Calculated properties

GGA-PBEsol run on Li4YTaO6 (C2) (remark: doubtful) finished: hole mass (harmonic mean over directions) = 1.742 m_e
GFN1-xTB (tight binding) run on ordered Ge0.5Si2.5N4 (I-4), +1.5% biaxial strain in the (100) plane (remark: doubtful) finished: hole mass (harmonic mean over directions) = 2.541 m_e
DFT-LDA run on PbO, two-dimensional (2D) nanosheet, +1.5% biaxial strain in its plane finished: hole mass (harmonic mean over directions) = 1.562 m_e
LAK run on YLuSi2O7 (C2), +1% uniaxial strain along [001] finished: hole mass (harmonic mean over directions) = 2.748 m_e
GGA-PBEsol run on ordered Na0.5Li0.5BiO3 (R3) (remark: doubtful) finished: hole mass (harmonic mean over directions) = 4.707 m_e
PBEsol+SOC run on antifluorite K2Se (Fm-3m), +1.5% biaxial strain in the (001) plane (remark: doubtful) finished: hole mass (harmonic mean over directions) = 2.796 m_e
GGA-PBE run on La4O4SSe (P2/m), +3.6% biaxial strain in the (001) plane, other dimensions held finished: hole mass (harmonic mean over directions) = 1.159 m_e, energy relative to the unstrained cell = 32.74 meV/atom, mean in-plane stress, positive in tension = 6.507 GPa
DFT-LDA run on HfSn3S2Se6 (P3m1), +1.6% biaxial strain in the (0001) plane finished: hole mass (harmonic mean over directions) = 0.505 m_e, energy relative to the unstrained cell = 4.767 meV/atom, mean in-plane stress, positive in tension = 1.965 GPa
DFT-LDA run on CaTiO3 (Pm-3m), on the lattice of CaZrO3 (remark: doubtful) finished: hole mass (harmonic mean over directions) = 1.307 m_e
r²SCAN run on SnO, two-dimensional (2D) nanosheet, +4.8% uniaxial strain along a shortest lattice vector finished: hole mass (harmonic mean over directions) = 2.071 m_e
PBE+D3(BJ) run on MgZn6O7 (Imm2), +1% biaxial strain in the (001) plane finished: hole mass (harmonic mean over directions) = 0.566 m_e, energy relative to the unstrained cell = 0.458 meV/atom, mean in-plane stress, positive in tension = 0.610 GPa
r²SCAN run on SrSnTi2O6 (P4mm) (remark: doubtful) finished: hole mass (harmonic mean over directions) = 0.740 m_e